First-principles data

H_i in AgCuSiTe4Zn [I-4] was studied in the study of a defect (r²SCAN, against HSE06's band edges), where its defect formation energy at mid-gap under the most favorable growth conditions equals 1.56 eV.

Within DFT-HSE06, NO5Ta [Immm] is found to have a net magnetic moment μ of 0.00 Bohr magnetons per atom.

Within DFT-r2SCAN, IrIn3 [I-4] is found to have a net magnetic moment μ of 0.00 Bohr magnetons per atom.

tin(II) phosphite [Cc] was studied in DFT-r2SCAN, where its incompressibility equals 15 GPa.

Mo2O19V5 [Pm] was studied in r²SCAN+U (remark: the magnetic order is undecided), where its net magnetic moment μ equals 0.04 Bohr magnetons per atom.

orthorhombic NdCoO3 [Pnma] was studied in DD-r²SCANH (remark: 4f levels left out), where its computed band gap equals 2.35 eV.

Ca3CdF8 [Pm-3m] was studied in DFT-r2SCAN, where its D_calc equals 4.00 g/cm^3, its energy relative to competing phases equals 2 meV/atom and its E_coh per atom equals 4.99 eV per atom.

Within DFT-HSE06, AlAuB4Cd4F28 [P-1] is found to have a computed band gap of 3.62 eV.